Simulation summary

An O atom (bonded to 2 Si at 1.67 to 1.70 Å with an angle of 151°; 1.4 Å from the defect's centre; 0.1 Å into the Si from the interface) at a Si vacancy (charge 0; 0.6 Å into the Si from the interface) in a stack of Si4O5N2/Si(001) interface was studied in r²SCAN ΔSCF on HSE06 geometries (remark: atoms' shifts narrowly missed their lab check; one small model of the interface; atoms move off their sites; includes this model's interface dipole), where its core-level O 1s binding-energy shift (relative to the mean line inside the amorphous Si4O5N2 without the defect) equals -0.80 eV.

An O atom (bonded to 3 Hf at 2.03 to 2.15 Å; 3.9 Å into the monoclinic HfO2(010) from the electrode's outer plane) in a stack of Mo(110)/m-HfO2(010)/Mo(110) (+5.6 O/nm²) was studied in LAK ΔSCF on r²SCAN geometries (remark: atoms' shifts narrowly missed their lab check; one small model of the interface; the shift's zero is unsure by a few tenths of an eV), where its core-level O 1s binding-energy shift (relative to the mean line 3 to 5.5 Å from the metal in the monoclinic HfO2(010)) equals -0.39 eV.

Within LAK ΔSCF on r²SCAN geometries, an O atom (neighbours Ga at 1.84 Å (which has 4 O), Zn at 1.94 Å (4 O), In at 2.06 Å (5 O); 2.64 Å from the defect) at an O vacancy holding one H (charge +1; as H on metal; the missing O was bonded to 1 In and 3 Zn; nearest metals Zn at 1.9 Å, Zn at 1.9 Å, Zn at 2.3 Å, In at 2.4 Å and Ga at 3.6 Å) in amorphous InGaZnO4 quenched at 270 K/ps (remark: not checked against measurements; a learned potential made the glass; without the cell's charged background, about 0.2 eV higher per unit of positive charge) is found to have a core-level O 1s binding-energy shift (relative to its element's mean in the defect-free film) of 0.60 eV.

An O atom (bonded to C, and to Hf of the surface; one of 2 alike) of intact adsorbed tricarbonyl(2,3-dimethylbutadiene)ruthenium on surface-hydroxylated m-HfO2(-111) (2.3 OH_t and 2.3 OH_br per nm²) (surface coverage 0.76 nm⁻²) was studied in HSE06 ΔSCF on r²SCAN+rVV10 geometries (remark: not checked against measurements), where its core-level O 1s binding-energy shift (relative to O bonded to C in gaseous Ru(dmbd)(CO)3) equals -0.02 eV.

Silicon-site germanium adjacent to silicon-site gallium in quartz (silica) (P3221) (charge -1, atom: O with 1 Ge at 1.70 Å and 1 Ga at 1.83 Å, 1.7 Å from the defect) was studied in HSE06 ΔSCF on r²SCAN geometries (remark: such values missed their lab check), where its core-level O 1s binding-energy shift (relative to the perfect crystal) equals -2.29 eV.

An O atom (in C5H7O2; bonded to C, and to In of the surface; one of 2 alike) of reacted acetylacetone (enol) (split into C5H7O2 (on In) and H (on O)) on bare bixbyite In2O3(111) (coverage 0.56 per nm²) was studied in PBEsol ΔSCF on r²SCAN+rVV10 geometries (remark: not checked against measurements; other products may be lower), where its core-level O 1s binding-energy shift (relative to O bonded to C in gaseous Hacac) equals -0.57 eV.

The mean line of the regular O atoms inside the amorphous Al2O3 in a stack of bilayer of a-Al2O3 on top of a-InGaZnO4 was studied in r²SCAN ΔSCF on HSE06 geometries (remark: one small model of the interface; the band offset between the layers probably has the wrong sign), where its core-level O 1s binding-energy shift (relative to the mean line inside the amorphous InGaZnO4) equals 0.54 eV.

Within r²SCAN ΔSCF, an O atom (of a hydroxyl; neighbours In at 2.12 Å (which has 6 O), Zn at 2.13 Å (5 O), In at 2.31 Å (6 O); H at 0.973 Å; 0.97 Å from the defect) at interstitial H (charge -1; as a hydroxyl; nearest metals In at 2.5 Å, Zn at 2.6 Å, In at 2.7 Å, In at 2.7 Å and In at 3.0 Å) in amorphous In-Ga-Zn-O (In:Ga:Zn = 4:1:1) (remark: a learned potential made the glass; it may ionize in a larger cell; metals trap two of the electrons, and in HSE06 such forms are almost never as stable as charge +1; without the cell's charged background, about 0.2 eV higher per unit of positive charge) is found to have a core-level O 1s binding-energy shift (relative to its element's mean in the defect-free film) of 0.94 eV.

Within r²SCAN ΔSCF on HSE06 geometries, an O atom (bonded to 2 Si at 1.63 to 1.64 Å with an angle of 138°; 3.2 Å from the defect's centre; 0.1 Å into the Si from the interface) at a Si dangling bond (backed by three Si, a centre of the Pb family) (charge 0; spin moment 1 μB; 1.3 Å into the Si from the interface) in a stack of SiO2 on Si(001) (model 4) (remark: atoms' shifts narrowly missed their lab check; one small model of the interface; the mean of any spin-split line) is found to have a core-level O 1s binding-energy shift (relative to the same atom without the defect) of -0.10 eV.

An O atom (bonded to 1 H at 0.97 Å and 2 Hf at 2.12 to 2.15 Å; bonded to the added H; 0.6 Å into the monoclinic HfO2 from the interface) at an O vacancy with added 2 H (charge +2; 0.9 Å into the monoclinic HfO2 from the interface) in a stack of m-HfO2(001) on a-SiO2 was studied in PBEsol ΔSCF on HSE06 geometries (remark: atoms' shifts narrowly missed their lab check; one small model of the interface), where its core-level O 1s binding-energy shift (relative to the mean line inside the monoclinic HfO2 without the defect) equals 2.21 eV, its initial-state part of the O 1s shift (relative to the mean line inside the monoclinic HfO2 without the defect) equals 1.34 eV and its final-state (screening) part of the O 1s shift (relative to the mean line inside the monoclinic HfO2 without the defect) equals 0.87 eV.

Within r²SCAN ΔSCF on HSE06 geometries, an O atom (bonded to 1 Ga at 1.86 Å, 1 Zn at 1.99 Å and 2 In at 2.20 to 2.25 Å; 1.7 Å into the amorphous In3GaZn2O8 from the interface) in a stack of bilayer of a-HfO2 on top of a-In3GaZn2O8 (remark: atoms' shifts narrowly missed their lab check; one small model of the interface) is found to have a core-level O 1s binding-energy shift (relative to the mean line inside the amorphous In3GaZn2O8) of 0.71 eV.

An O atom (bonded to 4 Al at 1.85 to 1.91 Å; 4.5 Å from the defect's centre; 3.5 Å into the amorphous Al2O3 from the interface) at an O vacancy (charge +2; 5.2 Å into the amorphous Al2O3 from the interface) in a stack of bilayer of a-ZrO2 on top of a-Al2O3 was studied in r²SCAN ΔSCF on HSE06 geometries (remark: atoms' shifts narrowly missed their lab check; one small model of the interface; includes a wider rearrangement of the stack; includes this model's interface dipole), where its core-level O 1s binding-energy shift (relative to the mean line inside the amorphous ZrO2 without the defect) equals 2.83 eV.